Computed values

Task: estimate the HSE06 result for N_O defect near the interface between amorphous HfO$_{2}$ and the amorphous InGaZn$_{4}$O$_{7}$ beneath it (at a depth of 0.5 Å in amorphous InGaZn$_{4}$O$_{7}$ from interface 1) (remark: one site in one model; a metastable level; the glass itself may hold the carrier; the defect moves or rebonds away from this site; its depth differs with its charge; this method missed its lab check).
Answer: trap energy E$_{T}$ − E$_{V}$ for the +5/+4 transition, with respect to the a-InGaZn$_{4}$O$_{7}$ valence band 1.75 eV

Q: What does HISS give for C on O's site near the interface of amorphous Al2O3 on amorphous InGaZn4O7 (6.6 Å into the amorphous InGaZn4O7 from interface 1) (remark: one site in one model; one charge is only metastable; the glass itself may hold the carrier; includes a wider rearrangement of the stack; an unsure charge correction; the same calculation in HSE06 missed its lab check)?
A: The trap energy E$_{T}$ − E$_{V}$ for the +4/+3 transition, with respect to the a-InGaZn$_{4}$O$_{7}$ valence band is 3.49 eV.